Compound	Case	Method	Remark	Energy of the separated products relative to the separated reactants [eV]	Overall reaction energy at the most favourable site found (isolated reactants → isolated products) [eV]	net energy change for adsorption plus surface reaction, starting from separated reactants and excluding product desorption [eV]	Desorption energy E_des of the gaseous product [eV]
α-cristobalite SiO2(101) at a hydroxyl coverage of 4.9 nm⁻² (one OH per silanol Si)	reaction Mg-O-H* + TiCl4 → Mg-O-TiCl3* + HCl (next cycle's ligand exchange; following O-H* + MgCp2 → O-Mg(C5H5)* + CpH and then O-Mg(C5H5)* + H2O → O-Mg(OH)* + CpH; the grafted Mg is bonded to two O and one OH of the surface), lateral cell size 1.63 nm²	r²SCAN+rVV10	not checked against measurements; the reference surface relaxed to a lower form; the starting fragment isn't quite the equation's	-0.48	-0.56	-0.87	0.40